First-principles data

[DD-RSH-CAM] sphalerite ZnTe, Zr_Zn: most positive stable charge = 2 e, lower limit of the stable charge states = -1 e
[B2GP-PLYP-D3(BJ)//ωB97X-D3(BJ)] gas-phase bond fission of CrO2Cl yielding CrOCl + O (remark: not checked against measurements; spin-contaminated): bond dissociation energy D_0 = 3.69 eV
[r2SCAN+rVV10//rev-vdW-DF2] reaction Cu(P(CH3)3)(acac)* + H* → Cu(P(CH3)3)* + Hacac* on Cu(111), Hacac: acetylacetone (enol), acac: acetylacetonate (remark: this method puts whole depositions too far uphill): reaction energy relative to isolated adsorbed species, without coadsorbate interactions = 0.56 eV
[RPBE on rescaled r2SCAN geometries] CuAl2 (I4/mcm), free-standing 1.84 nm thick (110) film, 17 atomic layers, both faces Al-terminated and cut 1.35 Å above the next Al layer (remark: this method missed its lab check on elements' work functions): work function = 4.32 eV
[optB88-vdW//rev-vdW-DF2] Ni(CO)2(ads) → Ni(CO)(ads) + CO(ads) on NiSi(010) (Ni–Si termination, axis order b < a < c) (remark: the same calculation in rev-vdW-DF2 missed its lab check): intrinsic activation energy of the surface step, from the adsorbed reactant = 0.04 eV
[LDA on r2SCAN+rVV10 geometries] freestanding anatase (I41/amd) TiO2 (112) slab with 6 cation layers, in-plane lattice constants optimized, areas taken before relaxation, unpassivated (remark: not checked against measurements): specific surface energy (mean of both faces) = 1.09 J m⁻², magnitude of the vacuum-level offset between the two faces = 0.00 eV
[LAK with a full core hole on r2SCAN geometries] low-density amorphous InGaZnO4 (5.24 g/cm³), O atom (neighbours Ga at 1.85 Å (which has 4 O), Zn at 1.98 Å (4 O), Zn at 2.00 Å (4 O), Zn at 2.29 Å (4 O); 2.15 Å from the defect) at an O vacancy (charge +2; the missing O was bonded to 1 Ga and 2 Zn; nearest metals Zn at 1.9 Å, Zn at 2.0 Å, Ga at 2.2 Å, Zn at 3.3 Å and Ga at 3.5 Å), 1 eV broadening applied, energy calibrant: measured ZnO peak (remark: not checked against measurements; a learned potential made the glass): O K-edge XAS peak cross-section (1st of 2 peaks) = 1.21 Mb, O K-edge XAS peak cross-section (peak 2 of 2) = 0.47 Mb
[ωB97X-D3(BJ)] gaseous SiH2ClN(CH3)2: permanent electric dipole moment (μ) = 2.21 D
[HSE06] Si-I, V_Si, charge +1, spin 1/2, about D2d symmetry, nucleus: Si with 3 Si at 2.34 to 2.40 Å, with the most spin, mean of 4 alike (remark: the ground state is unsure; may not be the lowest state of this charge; not fully relaxed; not the lowest state that a search found; the isotropic part lacks core polarization): isotropic hyperfine interaction with the ²⁹Si nucleus = -113 MHz, anisotropic HF interaction constant b for ²⁹Si (defined by A∥ = a + 2b) = -17.1 MHz
[scalar-relativistic CCSD(T)] isolated neutral O–Rh diatomic system, b = 0 trajectory on the lowest electronic state found, as a function of relative translational energy (remark: not checked against measurements): closest-approach distance at 1 eV = 1.338 Å, closest-approach distance at 3 eV = 1.294 Å, closest-approach distance at 10 eV = 1.191 Å, closest-approach distance at 30 eV = 1.034 Å, closest-approach distance at 100 eV = 0.826 Å, closest-approach distance at 300 eV = 0.642 Å
[B2GP-PLYP-D3(BJ)//ωB97X-D3(BJ)] gas-phase dissociative electron attachment e⁻ + CoCp(NH3) → Co(NH3) + Cp⁻ (remark: not checked against measurements; a ground state's spin is unsure): Eth (thermochemical, 0 K) = 2.12 eV
[r2SCAN] a-In–Ga–Zn–O with cation ratio In:Ga:Zn = 2:2:1, O atom (bonded to 2 In, 1 Ga and 1 Zn; 3.62 Å from the defect) at interstitial H (charge -1; as a hydroxyl; nearest metals Zn at 2.5 Å, Ga at 2.5 Å, In at 2.8 Å, Zn at 2.8 Å and In at 3.0 Å) (remark: not checked against measurements; a learned potential made the glass; metals trap two of the electrons, and in HSE06 such forms are almost never as stable as charge +1; without the cell's charged background, about 0.2 eV higher per unit of positive charge; with the core hole its sign may differ): initial-state chemical shift of the O 1s binding energy from its mean in the defect-free film = -0.26 eV, initial-state ΔBE(O 1s) vs. the same atom without the defect = -0.09 eV
[ωB97M-V/SMD//B3LYP-D4] breaking of the Hf-O bond in a cluster model of HfO2, Hf(OH)3-OHf(OH)3, on reaction with HF2⁻ in the aqueous phase, no further explicit waters, etchant at 1 mol/L, a path on which the metal first binds the new group (remark: this method missed its lab check; the metal has fewer neighbors than in many solids, so may react far more easily than its film; the metal may hold too few waters; with so few waters the separated reactants lie too high, so the etchant seems too reactive; ωB97M-V's barriers on metals are below measured ones; forms with a further bridge, which can be much lower, were left out): ΔG‡(25 °C, largest rise from reactants or any earlier minimum) = 67.9 kJ/mol, base-10 logarithm of the per-bond Eyring rate in s⁻¹ at 25 °C and an etchant concentration of 1 mol L⁻¹ = 0.9
[r2SCAN+rVV10] monoclinic As2Te3, Si_Te, 4i site, CN = 3 (As), mean d = 2.82 Å: nearest-neighbour distance dNN of Si (neighbour: As), charge 0 = 2.42 Å, magnitude of the Si displacement from its lattice site for defect charge 0 = 0.91 Å, nearest-neighbour distance dNN of Si (neighbour: As), charge -2 = 2.41 Å, magnitude of the Si displacement from its lattice site for defect charge -2 = 0.20 Å
[transition-state theory on r2SCAN+rVV10] bare Ru(0001) surface, bis(cyclopentadienyl)ruthenium adsorbed on a full inhibitor layer of acetic acid (bound by AcOH → C2H3O2* + ½ H2; 7.6 per nm²), lateral cell area 1.57 nm², under 10 Pa of gas (remark: not checked against measurements; with estimated vibrations): log10 θeq of the intact molecule at 250 °C, neglecting reactions = -9.5
[RPBE ΔSCF on r2SCAN+rVV10 geometries] bare RuAl(110), O atom (bonded to C and Ti, and to Al of the surface; one of 2 alike) of intact adsorbed Ti(OMe)4, coverage 1.00 per nm² (remark: its lab check passed, but had no case like this): oxygen 1s electron binding energy below the Fermi level after calibration against a single experimental peak = 531.23 eV
[LAK] YNi2Ge2 (#139) (remark: not checked against measurements): areal ballistic conductance for transport normal to the (001) plane = 0.712 ×10¹⁵ S/m², areal ballistic conductance for transport normal to the (100) plane = 0.623 ×10¹⁵ S/m², areal ballistic conductance for transport normal to the (110) plane = 0.604 ×10¹⁵ S/m², areal ballistic conductance for transport normal to the (101) plane = 0.666 ×10¹⁵ S/m², areal ballistic conductance for transport normal to the (111) plane = 0.630 ×10¹⁵ S/m², orientation-averaged ballistic conductance per unit area = 0.671 ×10¹⁵ S/m²
[PBEsol] perovskite SrZrO3, (111) film at -2% biaxial strain, space group P21/c (remark: not checked against measurements): strain energy referenced to the fully relaxed, stress-free cell = 45.2 meV per formula unit, avg. in-plane stress (tensile +, compressive −) = -5.8 GPa
[HSE06 on r2SCAN geometries] amorphous ternary oxide containing indium and zinc in a mole ratio of 1 to 3, O atom (bonded to 4 Zn; 3.29 Å from the defect) at interstitial H (charge +1; as a hydroxyl; nearest metals Zn at 2.3 Å, Zn at 2.4 Å, Zn at 2.4 Å, Zn at 2.6 Å and Zn at 2.6 Å) (remark: such values missed their lab check; a learned potential made the glass): ¹⁷O quadrupolar coupling constant C_Q = -1.38 MHz
[LAK on r2SCAN geometries] a-In–Ga–Zn–O with cation ratio In:Ga:Zn = 1:3:6, In atom (bonded to 5 O; 3.59 Å from the defect) at an O vacancy (charge +2; the missing O was bonded to 2 In, 1 Ga and 1 Zn; nearest metals In at 2.0 Å, Zn at 2.2 Å, Ga at 2.3 Å, In at 2.7 Å and Zn at 3.3 Å) (remark: such values missed their lab check, which had only other elements; a learned potential made the glass; includes a lasting rearrangement of the glass): ¹¹⁵In NQCC (C_Q) = 272 MHz
[ωB97M-V/SMD//B3LYP-D4] aqueous cleavage of the Ge-H bond of GeH(GeH3)2-H (a cluster model of germanium) by HF2⁻ with NH4⁺, direct mechanism with no adduct intermediate, 3 additional explicit waters, preformed etchant complex at 1 mol/L (remark: this method missed its lab check): electronic energy of the reactant complex relative to the isolated reactants = -32.2 kJ/mol, electronic energy of the transition state relative to the separated reactants (2 Ge-F bonds form, Ge-H breaks and H transfer) = 82.7 kJ/mol, electronic energy ΔE of the product complex referenced to the free reactants = -16.3 kJ/mol
[PBEsol on HSE06 geometries] monoclinic HfO2 (#14), Ta_Hf, charge 0, spin 1/2, about C1 symmetry, nucleus: Hf with 7 O at 2.04 to 2.26 Å, 3.29 Å from the atom with the most spin: Voronoi spin population of the atom = 0.003 electrons
[HSE06 on r2SCAN geometries] amorphous ternary oxide containing gallium and zinc in a mole ratio of 2 to 1, Ga atom (bonded to 4 O; 2.76 Å from the defect) at an O vacancy (charge +2; the missing O was bonded to 3 Ga; nearest metals Ga at 2.2 Å, Ga at 2.2 Å, Ga at 2.8 Å, Ga at 3.3 Å and Zn at 3.4 Å) (remark: such values missed their lab check; a learned potential made the glass; includes a lasting rearrangement of the glass): ⁷¹Ga quadrupole coupling constant (C_Q) = 39.0 MHz
[r2SCAN + a Boltzmann size-effect model] SrAu5 (#191), (11-20) single crystal, in-plane transport perpendicular to [0001], fully diffuse surface scattering (p = 0) (remark: not checked against measurements; its bulk resistivity comes from a calculation that missed its lab check): thin-film resistivity at 295 K and 5 nm thickness = 41.0 uOhm cm, thin-film resistivity at 295 K and 10 nm thickness = 31.4 uOhm cm, thin-film resistivity at 295 K and 20 nm thickness = 26.7 uOhm cm